MgZnSnO4 in Imma
functional: SevenNet-l3i5 (machine-learned potential)
E_form: -1.83 eV per atom

NaHgCl3 in Pm-3m
functional: r2SCAN
E_form: -1.08 eV per atom

ordered GaSn0.75Ge0.25 in I-42m
functional: LDA
remark: doubtful: it includes the strain energy of another functional's geometry
E_form: 0.11 eV per atom

Ba2PbSnO6 in P4/mmm
functional: PBEsol
E_form: -2.06 eV per atom

Cs3LuCl3Br3 in R3m
functional: RPBE
remark: doubtful: it includes the strain energy of another functional's geometry
E_form: -1.99 eV per atom

ordered Sn0.5Si0.5O2 in P-42_1m
functional: SevenNet-l3i5 (machine-learned potential)
E_form: -2.01 eV per atom

NbVCo in Amm2
functional: PBE
E_form: -0.17 eV per atom

TaTiN2 in P-6
functional: PBEsol
E_form: -1.50 eV per atom